Calculated properties

| Compound | Case | Method | Remark | d_Al–Te for Al with CN = 6 [angstrom] | d_Al–Se for Al with CN = 6 [angstrom] | d_Ga–Se for Ga with CN = 4 [angstrom] | d_Ga–Te for Ga with CN = 4 [angstrom] |
|---|---|---|---|---|---|---|---|
| α-In2Se3-prototype monolayer AlGaSeTe2 (top to bottom Te-Ga-Se-Al-Te) | polar form = fourfold metal below, reversed form = fourfold metal above, evaluated at the polar form's lattice | r2SCAN+rVV10 | not checked against measurements; the polar form is unstable | 2.71 | 2.77 | 2.34 | 2.65 |